Computed values

Y<sub>3</sub>C<sub>2</sub> in #164 by r2SCAN+rVV10 -> volume 21.0 Å³ per atom
Be<sub>3</sub>K<sub>2</sub>SiAs<sub>4</sub> in #21 by DFT-HSE06 -> calculated least direct gap 1.52 eV
Ni<sub>17</sub>Co<sub>3</sub>Nb<sub>3</sub>P<sub>6</sub> in #160 by DFT-r2SCAN -> spin polarisation of the current, negative for the minority spin 0.0 %, lowest plasma frequency of any direction 1.21 eV, highest plasma frequency of any direction 1.38 eV, resistivity times mean free path 37.1 10⁻¹⁶ Ω m², resistivity times mean free path, along the best axis 34.1 10⁻¹⁶ Ω m², resistivity times mean free path, along the worst axis 44.8 10⁻¹⁶ Ω m²
BeO (beryllium oxide) in #61, temperature: 300, bands: hse06, carriers: holes, doping: 19 by perturbation theory (r2SCAN) -> electronic permittivity, as AMSET was given it 2.9